DFT results

According to GGA-PBE, FeGa2 in P4/mmm has a DOS near E$_{F}$ (about ±0.2 eV) of 0.738 states/eV per atom, an average band velocity magnitude at E$_{F}$ of 2.971 10⁵ m/s, a degree of spin polarisation around E$_{F}$ of -39.23 % and a maximum local spin moment of 1.943 μ_B. In the lab, CdTe (F-43m) shows an electron mass of 0.11 m_e (density-of-states). According to PBE+D3(BJ), zinc-blende CdTe in F-43m has a m$_{e}$* of 0.06 mₑ. According to PET-OMAD-S (machine-learned potential), Mo$_{3}$W$_{2}$ in #69 has a ΔH$_{f}$ of 0.00 eV/atom. At the GGA-PBEsol level, NiInSi in I4mm shows a theoretical density of 7.142 g/cc, a mean distance to the closest neighbouring atom of 2.526 Å, an a of 2.904 Å, a c-axis length of 11.11 Å and a mean distance d$_{avg}$ of the 4 nearest atoms from the Ni site of 2.372 Å. According to GGA-PBEsol, Bi$_{2}$MnSe$_{4}$ in #12 (under biaxial strain of -1% in the (001) plane) has a magnetic moment per atom of 0.71 μB/atom. According to rev-vdW-DF2, VTaS$_{5}$ in #107 (pressurized to 4.5 GPa) has a calculated VBM–CBM gap of 0.00 eV. According to revPBE, CdTi2SnO6 in R3 (+5.4% shear strain between [0001] and [11-20]) has a calculated E$_{g}$ (direct) of 1.866 eV. At the GGA-PBEsol level, MnSrSi in #129 shows a magnetic moment per atom of 0.67 μB/atom. At the HSE06@PBE level, ZrHfMg$_{2}$O$_{6}$ in #87 shows a calculated E$_{g}$ (direct) of 3.656 eV. According to GGA-PBEsol, Na3As-type sodium antimonide (remark: without LO-TO splitting) has a maximum zone-center phonon frequency (no LO-TO splitting) of 198 cm^-1. According to GGA-PBE, Sn$_{2}$CGe in #8 has an atomic volume of 22.4 Å3/atom. At the SevenNet-l3i5 (machine-learned potential) level, Ru$_{2}$PbSrO$_{6}$ in #121 shows a frequency of the lowest Γ-point optical mode (negative values denote imaginary frequencies) of -86.92 cm^-1. According to LDA, TiZrHfN$_{3}$ in #156 (under biaxial strain of +0.8% in the (0001) plane) has a DOS near E$_{F}$ (about ±0.4 eV) of 0.338 states/eV per atom, an elastic strain energy of 2.126 meV atom⁻¹ and an average in-plane stress (σ$_{xx}$ + σ$_{yy}$)/2 (tensile > 0) of 4.114 GPa. At the GGA-PBE level, OsMnMoZr in #119 shows a magnetic moment per atom of 0.00 μB/atom. According to LDA, Ge3Sb4 in P63/m has an atomic volume of 32.1 Å3/atom. At the MACE-MPA-0 (machine-learned potential) level, InGaTe2 in I222 (+2% biaxial strain in the (010) plane, other dimensions held) shows an elastic strain energy of 4.697 meV atom⁻¹ and an average in-plane stress (σ$_{xx}$ + σ$_{yy}$)/2 (tensile > 0) of 1.155 GPa. At the PET-MAD-S 1.6 (machine-learned potential) level, Na2Li2TeSe3 in P3m1 (at 1 GPa) shows an atomic volume of 22.9 Å3/atom. According to LDA, NbWMo2S8 in P-6m2 (at 1.5 GPa) has an atomic volume of 16.8 Å3/atom. At the GGA-PBEsol level, MgCuO2 in P-6m2 (remark: without LO-TO splitting) shows a maximum zone-center phonon frequency (no LO-TO splitting) of 547 cm^-1. At the GGA-PBEsol level, Sn$_{2}$GeSi in #6 shows a ΔH$_{f}$ of 0.10 eV/atom. According to GGA-PBEsol, Sn$_{2}$Cd$_{2}$S$_{3}$Se in #8 (pressurized to 2 GPa) has an a of 12.90 Å, a unit-cell parameter b of 3.980 Å, a c-axis length of 6.891 Å, a theoretical density of 6.081 g/cc, a mean distance to the closest neighbouring atom of 2.716 Å and a shortest center-to-vertex distance in the Cd coordination polyhedron of 2.631 Å. At the LDA level, ZnHg$_{2}$STe$_{2}$ in #156 shows a calculated VBM–CBM gap of 0.00 eV. At the GGA-PBEsol level, HgNd$_{2}$SiO$_{6}$ in #123 shows an atomic volume of 12.6 Å3/atom. At the GGA-PBE level, a sheet of CoCl2 shows an EA of 5.92 eV.